First-principles data

gas-phase reaction WHF5 → WF4 + HF by CCSD(T)//PBE0-D3(BJ) (remark: not checked against measurements) => reaction enthalpy at 298 K 73.5 kJ/mol
gas-phase reaction RuO3 → RuO + O2 by ωB97M-V//PBE0-D3(BJ) (remark: not checked against measurements; unsure, as CCSD(T) disagrees; spin-orbit coupling is treated only roughly) => reaction enthalpy at 298 K 385.6 kJ/mol
gas-phase reaction Si(OEt)4 → SiH(OEt)3 + MeCHO by ωB97M(2)//PBE0-D3(BJ) (remark: not checked against measurements) => reaction enthalpy at 298 K 181.3 kJ/mol
homogeneous gas-phase protolytic reaction between GeCl4 and CH3OH producing GeCl3OCH3 and HCl by r2SCAN-D4//ωB97X-D3(BJ) => reaction enthalpy at 298 K 14.5 kJ/mol
vapor-phase conversion of GeCl4 and Al(CH3)3 into GeCl3CH3 and Al(CH3)2Cl by exchange of ligands by ωB97M-V//ωB97X-D3(BJ) (remark: not checked against measurements) => reaction enthalpy at 298 K -123.3 kJ/mol, Gibbs energy of reaction at 100 °C and 1 bar -129.4 kJ/mol, Gibbs energy of reaction at 200 °C and 1 bar -131.3 kJ/mol, Gibbs energy of reaction at 300 °C and 1 bar -133.1 kJ/mol, Gibbs energy of reaction at 400 °C and 1 bar -135.0 kJ/mol
gas-phase reaction Al(CH2CHCH2)(N(CH3)2)2 → Al(CH2CHCH2)(N(CH3)2) + N(CH3)2 by r2SCAN-D4//PBE0-D3(BJ) (remark: not checked against measurements) => reaction enthalpy at 298 K 335.3 kJ/mol
gas-phase reaction Sn(OiPr)2 → SnH(OiPr) + Me2CO by PBE0-D3(BJ) (remark: not checked against measurements) => reaction enthalpy at 298 K 138.6 kJ/mol, reaction entropy at 298 K and 1 bar 180 J/(mol K)
gas-phase oxidative addition Ru(chd)(CO)2 + H2 → RuH2(chd)(CO)2, chd: 1,3-cyclohexadiene by PBE0-D3(BJ)//ωB97X-D3(BJ) (remark: the same calculation in ωB97M-V missed its lab check on transition metals' reaction enthalpies; a species has a lower, rearranged form; the path may end in a higher isomer of the product) => reaction enthalpy at 298 K -51.7 kJ/mol
gas-phase reaction Al(iBu)Cl2 → AlHCl2 + Me2C=CH2 by PBE0-D3(BJ) (remark: not checked against measurements) => reaction enthalpy at 298 K 123.9 kJ/mol, reaction entropy at 298 K and 1 bar 155 J/(mol K)
gas-phase reaction Al(N(CH3)2)2(acac) → Al(N(CH3)2)(acac) + N(CH3)2, acac: acetylacetonate by PBE0-D3(BJ) (remark: not checked against measurements) => reaction enthalpy at 298 K 347.2 kJ/mol, reaction entropy at 298 K and 1 bar 185 J/(mol K)
gas-phase reaction HfCl4 + Si(OH)2(OSiH3)2 → Hf(OSi(OH)(OSiH3)2)Cl3 + HCl, second reactant: a molecular model of a geminal silanol; surface modeled: silica by ωB97M-V//ωB97X-D3(BJ) (remark: not checked against measurements; the new group bends back onto the metal, which a surface may not allow) => reaction enthalpy at 298 K -19.6 kJ/mol, Gibbs energy of reaction at 100 °C and 1 bar -3.7 kJ/mol, Gibbs energy of reaction at 200 °C and 1 bar 1.2 kJ/mol, Gibbs energy of reaction at 300 °C and 1 bar 6.1 kJ/mol, Gibbs energy of reaction at 400 °C and 1 bar 11.0 kJ/mol
gas-phase silylation reaction BCl3 + Si2H6 → BCl2SiH3 + SiH3Cl by PW6B95-D3(BJ)//ωB97X-D3(BJ) (remark: not checked against measurements) => reaction enthalpy at 298 K 5.4 kJ/mol
the gas-phase oxidative addition IrCl(CO)2 + NH3 → IrH(NH2)Cl(CO)2 by CCSD(T)//ωB97X-D3(BJ) (remark: the same calculation in ωB97M-V missed its lab check on transition metals' reaction enthalpies) => reaction enthalpy at 298 K -47.4 kJ/mol
the gas-phase ligand exchange MoO2Br2 + SiH2Cl2 → MoO2BrCl + SiH2BrCl by PW6B95-D3(BJ)//ωB97X-D3(BJ) (remark: not checked against measurements) => reaction enthalpy at 298 K 10.7 kJ/mol
gas-phase abstraction Ru(PhEt)(chd) + CH3 → Ru(cyclo[C(CHCH3)CHCHCHCHCH])(chd) + CH4, PhEt: ethylbenzene, chd: 1,3-cyclohexadiene by ωB97M-V//ωB97X-D3(BJ) (remark: this method missed its lab check on transition metals' reaction enthalpies) => reaction enthalpy at 298 K -60.4 kJ/mol, Gibbs energy of reaction at 100 °C and 1 bar -59.9 kJ/mol, Gibbs energy of reaction at 200 °C and 1 bar -59.8 kJ/mol, Gibbs energy of reaction at 300 °C and 1 bar -59.7 kJ/mol, Gibbs energy of reaction at 400 °C and 1 bar -59.5 kJ/mol
the gas-phase reaction Hf(N(CH3)2)4 → Hf(N(CH3)2)3 + N(CH3)2 by RPBE//PBE0-D3(BJ) (remark: not checked against measurements) => reaction enthalpy at 298 K 323.1 kJ/mol
gas-phase reaction Si(CH3)3(N(CH3)2) → Si(CH3)(N(CH3)2) + C2H6 by ωB97M-V//PBE0-D3(BJ) (remark: not checked against measurements) => reaction enthalpy at 298 K 200.5 kJ/mol
gas-phase reaction IrCl3 + H2 → IrHCl2 + HCl by r2SCAN-D4//PBE0-D3(BJ) (remark: not checked against measurements) => reaction enthalpy at 298 K -16.0 kJ/mol
the gas-phase ligand exchange IrH(CO)4 + AlCl3 → IrCl(CO)4 + AlHCl2 by PBE0-D3(BJ)//ωB97X-D3(BJ) (remark: not checked against measurements) => reaction enthalpy at 298 K 152.6 kJ/mol
vapor-phase conversion of CrO2Cl2 and AlH3 into CrH(O)2Cl and AlH2Cl by exchange of ligands by PBE0-D3(BJ)//ωB97X-D3(BJ) (remark: not checked against measurements; a species has a lower, rearranged form) => reaction enthalpy at 298 K -71.7 kJ/mol
gas-phase reaction Al(C2H5)2(EtCp) → Al(cyclo[C(CH2)CHCHCHCH])(C2H5)2 + CH3 by rev-vdW-DF2//PBE0-D3(BJ) (remark: not checked against measurements) => reaction enthalpy at 298 K 293.0 kJ/mol
gas-phase reaction Ru(tmm)(CO)2 + HOSiH2OSiH2OH → RuH(OSiH2OSiH2OH)(tmm)(CO)2, second reactant: a molecular model of a pair of neighbouring silanols; surface modeled: silica; tmm: trimethylenemethane by ωB97M-V//ωB97X-D3(BJ) (remark: not checked against measurements; the pair has a much lower bound form, so the molecule may stay on the site instead; the new group bends back onto the metal, which a surface may not allow; a species has a lower, rearranged form; a species is a high-lying triplet, not what would really form) => reaction enthalpy at 298 K 120.6 kJ/mol, Gibbs energy of reaction at 100 °C and 1 bar 188.8 kJ/mol, Gibbs energy of reaction at 200 °C and 1 bar 207.2 kJ/mol, Gibbs energy of reaction at 300 °C and 1 bar 225.2 kJ/mol, Gibbs energy of reaction at 400 °C and 1 bar 243.0 kJ/mol
gas-phase reaction SiMe3(OMe) + HF → SiMe2F(OMe) + CH4 by PBE0-D3(BJ) => reaction enthalpy at 298 K -151.1 kJ/mol, reaction entropy at 298 K and 1 bar 2 J/(mol K)
gas-phase reaction SiBr3Cl → SiBr2Cl + Br by r2SCAN+rVV10//PBE0-D3(BJ) => reaction enthalpy at 298 K 360.6 kJ/mol
gas-phase reaction Sc(Me-amd)Cp2 → Sc(Me-amd)Cp + Cp, Me-amd: N,N'-dimethylacetamidinate by CCSD(T)//PBE0-D3(BJ) (remark: not checked against measurements) => reaction enthalpy at 298 K 416.8 kJ/mol
gas-phase protolysis CoCp2 + N2H4 → Co(NH2NH)Cp + CpH by PBE0-D3(BJ)//ωB97X-D3(BJ) (remark: the same calculation in ωB97M-V missed its lab check on transition metals' reaction enthalpies) => reaction enthalpy at 298 K 97.0 kJ/mol
vapor-phase conversion of TiCl4 and AlH(CH3)2 into TiHCl3 and Al(CH3)2Cl by exchange of ligands by r2SCAN-D4//ωB97X-D3(BJ) (remark: not checked against measurements) => reaction enthalpy at 298 K 10.4 kJ/mol
gas-phase reaction between Zn(CH3)2 and OH yielding Zn(CH2)(CH3) and H2O by abstraction by PW6B95-D3(BJ)//ωB97X-D3(BJ) => reaction enthalpy at 298 K -67.7 kJ/mol
bimolecular gas-phase addition step H2O + WOF4 → W(OH)2F4 by ωB97M-V//ωB97X-D3(BJ) (remark: not checked against measurements) => reaction enthalpy at 298 K -21.3 kJ/mol, Gibbs energy of reaction at 100 °C and 1 bar 26.5 kJ/mol, Gibbs energy of reaction at 200 °C and 1 bar 39.0 kJ/mol, Gibbs energy of reaction at 300 °C and 1 bar 51.2 kJ/mol, Gibbs energy of reaction at 400 °C and 1 bar 63.1 kJ/mol
gas-phase reaction Ru(C2H5)Cp(CO)2 + SiF(OSiH3)3 → RuCpF(CO)2 + Si(OSiH3)3(CH2CH3), second reactant: a molecular model of a fluoride; surface modeled: silica by PBE0-D3(BJ)//ωB97X-D3(BJ) (remark: not checked against measurements) => reaction enthalpy at 298 K 134.7 kJ/mol
the gas-phase reaction Al(C2H5)2(MeCp) → Al(C2H5)(MeCp)(CH2) + CH3 by rev-vdW-DF2//PBE0-D3(BJ) (remark: not checked against measurements) => reaction enthalpy at 298 K 341.7 kJ/mol
gas-phase oxidative addition WCp2 + CH3OH → WH(CH3O)Cp2 by ωB97M-V//ωB97X-D3(BJ) (remark: this method missed its lab check on transition metals' reaction enthalpies; strong spin-orbit coupling is left out) => reaction enthalpy at 298 K -148.9 kJ/mol, Gibbs energy of reaction at 100 °C and 1 bar -75.5 kJ/mol, Gibbs energy of reaction at 200 °C and 1 bar -56.0 kJ/mol, Gibbs energy of reaction at 300 °C and 1 bar -36.8 kJ/mol, Gibbs energy of reaction at 400 °C and 1 bar -17.7 kJ/mol